DFT results

monoclinic HfO2 (P21/c), vacancy of Hf next to a vacancy of O, on the O site with 3 Hf neighbours at a mean 2.08 Å, net spin 1 μB at charge +1 and 0 μB at charge 0 | DFT-HSE06 | mass-weighted displacement ΔQ between the charge states (+1/0) 4.76 amu^½ Å | largest displacement of an atom between the charge states (+1/0) 0.44 Å
amorphous InGaZnO4 with 6.9 OH per nm², band of the Si-O stretch of O bonded to Ga and Si (one mode per cell) at the reacting site before the step O-H* + O-SiH2(NEt2)* → (O)2SiH2* + HNEt2 (earlier: SiH2(NEt2)2 binds at O-H and loses NEt2 as HNEt2), 1.2 nm² cell | DFT-PBEsol (remark: not checked against measurements; one small patch, and a learned potential made the glass; rough, from few k-points) | infrared intensity (per cell, summed over both in-plane directions) 490 km/mol
amorphous gallium zinc oxide with an atomic Ga:Zn ratio of 1:2, O atom (bonded to 1 Ga and 3 Zn; 3.72 Å from the defect) at an O vacancy holding two H (charge 0; as two H on metals; the missing O was bonded to 1 Ga and 3 Zn; nearest metals Ga at 1.7 Å, Zn at 2.2 Å, Zn at 2.4 Å, Zn at 2.5 Å and Zn at 3.3 Å) | DFT-r2SCAN (remark: not checked against measurements; a learned potential made the glass; includes a lasting rearrangement of the glass; with the core hole its sign may differ) | initial-state O 1s binding-energy shift (relative to its element's mean in the defect-free film) 0.33 eV | initial-state O 1s binding-energy shift (relative to the same atom without the defect) 0.04 eV
Sr-substituted polar orthorhombic HfO2 with Sr on 3.12% of cation sites, having compensating vacancies on 1.56% and uncompensated vacancies on 3.12% of its O sites, stress-free, one quasi-random Hf31SrO61 cell, uniform polarization reversal with oxygen crossing the cation planes, through Pbcm | r2SCAN+rVV10 (remark: this method missed its lab check; real films switch at far lower fields) | intrinsic coercive field from the path's steepest slope (forward) 17.4 MV/cm | intrinsic coercive field from the path's steepest slope (backward) 16.3 MV/cm
a bilayer of MoSiGeN4 (N-Si-N-Mo-N-Ge-N from the bottom) on WSi2N4 midway between AbBcBbA BaAcAaB and AbBcBbA CbBaBbC stacking, sites lettered from the bottom, anions in capitals, strained to a common lattice | HSE06-D3(BJ) on r2SCAN+rVV10 geometries (remark: not checked against measurements) | electrostatic potential step (vacuum above minus below) -584.4 mV
bilayer of GaSe-type Ga2SSe (S-Ga-Ga-Se from the bottom) on ZrS2 in AbC CaaC stacking, sites lettered from the bottom, anions in capitals, strained to a common lattice | DFT (LDA) (remark: not checked against measurements) | energy relative to AbC AbbA stacking 70.36 meV per unit cell | interlayer spacing between the facing atomic planes 3.497 Å | electrostatic potential step (vacuum above minus below) 418.9 mV
uncoated θ-TaN(0001) whose outermost layer is Ta, ordered monolayer of the amine C10H6F17N (R-NH2 → RNH2*, R = 1H,1H,2H,2H-perfluorodecyl), 3.36 molecules per nm², 1 per cell | r2SCAN+rVV10 on rev-vdW-DF2 geometries (remark: not checked against measurements) | work function of the uncoated surface 5.25 eV
inward diffusion of O at the Si/Ti-terminated C54-TiSi2(131) surface, axes a < b < c, the most weakly bound atom of an adsorbed layer of 9.5 O atoms/nm² (7 per cell), with the others left on the surface, from its most stable site on the surface to that up to 2.15 Å deep | rev-vdW-DF2 + harmonic transition-state theory (remark: not checked against measurements) | log10 of the rate constant in s⁻¹ (200 °C) 2.2 | log10 of the rate constant in s⁻¹ (300 °C) 4.1 | log10 of the rate constant in s⁻¹ (400 °C) 5.4
protonolysis reaction Pt(CH3)2(CO)2(g) + CH3OH(g) → Pt(CH3O)(CH3)(CO)2(g) + CH4(g) | ωB97X-D3(BJ) | Pt-C distance (reacting bond in the first reactant) 2.09 Å | Pt-C Mayer bond order (reacting bond in the first reactant) 0.88 | Hirshfeld charge on the Pt in the first reactant 0.27 e | H-O distance (reacting bond in the second reactant) 0.96 Å | H-O Mayer bond order (reacting bond in the second reactant) 0.98
the aqueous cleavage of the Si-N bond of Si(NHSiH3)(OH)2-NHSiH3 (a cluster model of silicon nitride) by two HF, 3 further explicit waters, etchant at 1 mol/L, its parts already together, associative path | LC-ωPBE-D3(BJ)/SMD//B3LYP-D4 (remark: this method missed its lab check; ωB97M-V's Si-N barriers are far below those from measured etch rates) | Gibbs energy barrier at 25 °C (largest rise from the reactants or any minimum reached first) 46.7 kJ/mol | log10 of the Eyring rate per bond in s⁻¹ (25 °C, 1 mol/L of preassociated etchant) 4.6
NF3 adsorbed on the clean β-Si3N4(0001) surface, coverage 0.67 per nm², reacted: split into N (on N) and 3 × F (on Si), 3 F-N bonds opened | RPBE-D3//r2SCAN+rVV10 (remark: not checked against measurements; the surface is metastable, as it has a lower form; other products may be lower) | reactive adsorption energy from the gas (negative if exothermic) -11.96 eV
rock salt ZnO with In on 12.5% of the cation sites and compensating vacancies on 6.25% of the cation sites, stress-free, one quasi-random Zn39In6O48 cell | HSE06 on r2SCAN+rVV10 geometries (remark: not checked against measurements) | highest filled level relative to the wurtzite phase's (aligned at the anions) -0.02 eV | lowest empty level relative to the wurtzite phase's (aligned at the anions) 0.25 eV